1. Sc6AsP2Sb3 (space group C2/m): r2SCAN+SOC near-Fermi-level density of states (DOS, window half-width ≈ 0.4 eV) 0.199 states/eV per atom
2. MnFe8Pd2Ni (space group Pmm2, no. 25), uniaxial strain ε = +1.2% along [001]: DFT (r2SCAN) near-Fermi-level density of states (DOS, window half-width ≈ 0.4 eV) 0.742 states/eV per atom, spin polarization around the Fermi energy -58.42 %, largest single-site spin moment (m_max) 3.203 μ_B
3. Ir3CuZn4 (space group Cmmm): DFT (LDA) near-Fermi-level density of states (DOS, window half-width ≈ 0.4 eV) 0.438 states/eV per atom
4. Ti8Si2C3N (space group Cm, no. 8), +1.5% shear deformation between [001] and [010]: DFT-PBEsol near-Fermi-level density of states (DOS, window half-width ≈ 0.4 eV) 0.467 states/eV per atom, total energy per atom referenced to zero strain 1.304 meV/atom, shearing stress (τ) 2.279 GPa
5. Ti8AgAuAl6 (space group I4/mmm, no. 139), fixed Ti8AgAuGa6 cell: DFT-PBEsol near-Fermi-level density of states (DOS, window half-width ≈ 0.4 eV) 0.880 states/eV per atom
6. CoIn2 (space group P6222), at 7.5 GPa: HLE17 near-Fermi-level density of states (DOS, window half-width ≈ 0.4 eV) 0.735 states/eV per atom
7. Ta8CP3 (space group P422, no. 89): DFT (r2SCAN) near-Fermi-level density of states (DOS, window half-width ≈ 0.4 eV) 0.524 states/eV per atom
8. Ce3Pt4Ge2Si2 (space group Immm, no. 71): hybrid DFT (HSE06) (remark: doubtful: the cells may be in different spin or electronic states, so their differences needn't come from the stated change) near-Fermi-level density of states (DOS, window half-width ≈ 0.4 eV) 0.462 states/eV per atom, spin polarization around the Fermi energy 1.24 %
9. Sr6AlGaO2 (space group P4/mmm, no. 123), ordered, space group P4/mmm, 67% unlike pairs: DFT (LDA) near-Fermi-level density of states (DOS, window half-width ≈ 0.4 eV) 0.712 states/eV per atom
10. Al6Pd5Ni (space group Immm, no. 71), fixed Fe6Pd5Ni cell: DFT (r2SCAN) near-Fermi-level density of states (DOS, window half-width ≈ 0.4 eV) 0.368 states/eV per atom
11. Hf4MoSi3 (space group I4/mcm, no. 140), -0.8% equibiaxial strain in (110): DFT (r2SCAN) near-Fermi-level density of states (DOS, window half-width ≈ 0.4 eV) 0.482 states/eV per atom, total energy per atom referenced to zero strain 2.637 meV/atom, half-trace of the in-plane stress tensor (compression negative) -3.048 GPa
12. NiSbO4 (space group I41md, no. 109), fixed NiPO4 cell: DFT (r2SCAN) near-Fermi-level density of states (DOS, window half-width ≈ 0.4 eV) 0.102 states/eV per atom, spin polarization around the Fermi energy 99.75 %, largest single-site spin moment (m_max) 0.873 μ_B
13. ordered TiSe1.5Te0.5 (space group P-6m2, no. 187), uniaxial strain ∥ [0001]: +2.4%, transverse dimensions constant: rev-vdW-DF2 near-Fermi-level density of states (DOS, window half-width ≈ 0.4 eV) 0.675 states/eV per atom, total energy per atom referenced to zero strain 1.176 meV/atom, stress along the uniaxial loading direction (positive for tension) 0.857 GPa
14. CuNiO2 (space group Pmmm, no. 47), uniaxial strain ε = +0.5% along [010]: HISS near-Fermi-level density of states (DOS, window half-width ≈ 0.4 eV) 0.207 states/eV per atom
15. WSn3Se8 (space group P3m1, no. 156): DFT (LDA) (remark: doubtful: the average over energy may be far from the value at the Fermi level itself, and can even change the other way) near-Fermi-level density of states (DOS, window half-width ≈ 0.4 eV) 0.259 states/eV per atom
16. La3InN2 (space group P63/mmc, no. 194), fixed Y3InN2 cell: DFT-PBEsol near-Fermi-level density of states (DOS, window half-width ≈ 0.4 eV) 0.617 states/eV per atom
17. URh2Ga2 (space group Fmmm, no. 69): PBEsol+SOC near-Fermi-level density of states (DOS, window half-width ≈ 0.4 eV) 1.364 states/eV per atom, largest single-site spin moment (m_max) 1.610 μ_B, highest atom-resolved orbital moment mL in absolute value 2.756 μ_B
18. IrCoCu2Al6 (space group P-3m1, no. 164), ordered, space group P-3m1, 33% unlike pairs: hybrid DFT (HSE06) near-Fermi-level density of states (DOS, window half-width ≈ 0.4 eV) 0.204 states/eV per atom
19. UWB4 (space group Cmmm, no. 65), +2% equibiaxial strain in (001): hybrid DFT (HSE06) near-Fermi-level density of states (DOS, window half-width ≈ 0.4 eV) 0.275 states/eV per atom, spin polarization around the Fermi energy -5.92 %
20. RhCo3Ni2Al6 (space group I4/mmm, no. 139): mBEEF near-Fermi-level density of states (DOS, window half-width ≈ 0.4 eV) 0.263 states/eV per atom, spin polarization around the Fermi energy 20.47 %, largest single-site spin moment (m_max) 1.114 μ_B
21. Sr4Pd8Bi3Sb (space group Fmm2, no. 42), +1.5% equibiaxial strain in (010): DFT-PBEsol near-Fermi-level density of states (DOS, window half-width ≈ 0.4 eV) 0.476 states/eV per atom, total energy per atom referenced to zero strain 3.198 meV/atom, half-trace of the in-plane stress tensor (compression negative) 1.414 GPa
22. Ti6MoAl5 (space group Cmmm): optPBE-vdW near-Fermi-level density of states (DOS, window half-width ≈ 0.4 eV) 0.949 states/eV per atom
23. Zn5Ir6Al (space group Immm), +2% uniaxial strain along [100], other dimensions held: DFT-PBEsol near-Fermi-level density of states (DOS, window half-width ≈ 0.4 eV) 0.742 states/eV per atom, total energy per atom referenced to zero strain 6.345 meV/atom, stress along the uniaxial loading direction (positive for tension) 7.362 GPa
24. BeCu2PbTe4 (space group C2, no. 5): DFT-PBEsol near-Fermi-level density of states (DOS, window half-width ≈ 0.4 eV) 0.378 states/eV per atom
25. Y8C2BiSb3 (space group Amm2, no. 38): BEEF-vdW near-Fermi-level density of states (DOS, window half-width ≈ 0.4 eV) 0.718 states/eV per atom
26. La4AsSe7 (space group P-4m2, no. 115), fixed La4AsTe7 cell: SG4 near-Fermi-level density of states (DOS, window half-width ≈ 0.4 eV) 0.220 states/eV per atom
27. Pd9CuSn2 (space group P4/mmm, no. 123), uniaxial strain ε = -2% along [110]: DFT-PBEsol near-Fermi-level density of states (DOS, window half-width ≈ 0.4 eV) 0.792 states/eV per atom, total energy per atom referenced to zero strain 2.779 meV/atom, stress along the uniaxial loading direction (positive for tension) -3.111 GPa
28. ordered Zr0.375Ti0.625Si (space group Pm, no. 6): DFT (r2SCAN) near-Fermi-level density of states (DOS, window half-width ≈ 0.4 eV) 0.351 states/eV per atom
29. Ta2Sn3Te10 (space group P-3m1, no. 164): DFT (LDA) near-Fermi-level density of states (DOS, window half-width ≈ 0.4 eV) 0.602 states/eV per atom
30. Ni2Cu4Al9 (space group P-3m1, no. 164), at a pressure of 10 GPa: MS-PBEl near-Fermi-level density of states (DOS, window half-width ≈ 0.4 eV) 0.218 states/eV per atom
31. CrPt2Cu (space group P4/mmm, no. 123): DFT (r2SCAN) near-Fermi-level density of states (DOS, window half-width ≈ 0.4 eV) 0.523 states/eV per atom, Hill shear modulus 99.15 GPa, VRH Young's modulus 255.9 GPa, largest single-site spin moment (m_max) 2.940 μ_B, Poisson's ratio (Hill) 0.291, longitudinal sound speed in the polycrystalline material 4.703 km s⁻¹
32. ordered Ta0.5Nb0.5S2 (space group P-3m1, no. 164): DFT (LDA) near-Fermi-level density of states (DOS, window half-width ≈ 0.4 eV) 0.685 states/eV per atom